DFT results

With r2SCAN, we obtain for CaB2S4 in Cccm an enthalpy of formation of -1.06 eV per atom.

With r2SCAN, we obtain for CaRbF3 in Pm-3m an enthalpy of formation of -3.72 eV per atom.

Calculations on SrCaAs2 in P-62m with r²SCAN+rVV10 yield an enthalpy of formation of -1.29 eV per atom.

Calculations on Mn2Ca2O5 in Pbam with r²SCAN+U yield an enthalpy of formation of -2.62 eV per atom.